Calculated properties

1. Ho(0001) (P6$_3$/mmc)/VTc(111) (Pm-3m): r2SCAN+rVV10 work of separation W$_{sep}$ 3.94 J/m^2, shortest film–substrate distance 2.53 Å, work function difference (Ho minus VTc) -0.87 eV
2. Fd-3m LaRh2(100) on P4/nmm LaCuOS(001): r2SCAN+rVV10 shortest film–substrate distance 2.37 Å, interfacial dipole shift -1.46 eV